Compound  Symmetry  System  Theory  Result
AgCuGa2Se4  I-4  holes  HSE06+SOC  S at carrier concentration 1e+18 cm⁻³ and T = 600 K 609 μV K⁻¹; S at carrier concentration 1e+19 cm⁻³ and T = 600 K 413 μV K⁻¹; S at carrier concentration 1e+20 cm⁻³ and T = 600 K 234 μV K⁻¹; S at carrier concentration 1e+21 cm⁻³ and T = 600 K 107 μV K⁻¹
trigonal As2BaCa2  P-3m1  electrons  HSE06+SOC  S at carrier concentration 1e+18 cm⁻³ and T = 600 K -616 μV K⁻¹; S at carrier concentration 1e+19 cm⁻³ and T = 600 K -418 μV K⁻¹; S at carrier concentration 1e+20 cm⁻³ and T = 600 K -226 μV K⁻¹; S at carrier concentration 1e+21 cm⁻³ and T = 600 K -76 μV K⁻¹
tetragonal BaCaTe4  P4/nbm  holes  HSE06+SOC  S at carrier concentration 1e+18 cm⁻³ and T = 600 K 490 μV K⁻¹; S at carrier concentration 1e+19 cm⁻³ and T = 600 K 297 μV K⁻¹; S at carrier concentration 1e+20 cm⁻³ and T = 600 K 125 μV K⁻¹
monoclinic La4N2S3  C2/m  electrons  HSE06+SOC  S at carrier concentration 1e+18 cm⁻³ and T = 600 K -626 μV K⁻¹; S at carrier concentration 1e+19 cm⁻³ and T = 600 K -428 μV K⁻¹; S at carrier concentration 1e+20 cm⁻³ and T = 600 K -231 μV K⁻¹; S at carrier concentration 1e+21 cm⁻³ and T = 600 K -53 μV K⁻¹